First-principles data

Ag2SiSe3 [P21/c] by SevenNet-0 (machine-learned potential) => lowest optical phonon at the zone centre (negative if imaginary) 22.37 cm⁻¹
CaCoAuGe2 [F222] by PBEsol+SOC => calculated band gap 0.00 eV
Ca3MgSe4 [Imm2] by r2SCAN meta-GGA => hole mass (harmonic mean over directions) 0.439 m_e, highest zone-centre vibration of the computed cell 263.5 cm⁻¹
CsLuSTe [R3m] by r2SCAN meta-GGA => formation energy -1.80 eV per atom
YCoAl2 [Cmcm], +1.5% uniaxial strain along [100] by HSE06 hybrid DFT => volume 17.6 Å³ per atom
In3NAsSb [P3m1], -0.5% uniaxial strain along [1-100] by DFT (PBEsol) (remark: doubtful) => resistivity at 300 K 112.4 μΩ cm
NiB [Cmcm], -3% uniaxial strain along [010] by r2SCAN meta-GGA (remark: without LO-TO splitting) => highest zone-center phonon frequency 808 cm⁻¹
Mn2FeGe [F-43m] by r2SCAN+rVV10 => density of states within about 0.2 eV of the Fermi level 0.547 states/eV per atom, mean Fermi velocity 3.659 10⁵ m/s, spin polarisation near the Fermi level 18.96 %, largest spin moment on one atom 3.379 μB
MoVS2Se2 [P3m1], at 3 GPa by r2SCAN+D3(BJ) => net magnetic moment 0.16 μB per atom
Fe2Co4NiPtB4 [Amm2] by HSE06 hybrid DFT (remark: doubtful: the cell and its end members may not have kept one structure) => energy of mixing from FeCo2NiB2 and FeCo2PtB2 in the Fmm2 structure -17.64 meV/atom
W5Mo [P4/mmm] by r2SCAN meta-GGA => resistivity at 300 K 5.5 μΩ cm
BaPdP [P63/mmc] by r2SCAN meta-GGA => volume 24.4 Å³ per atom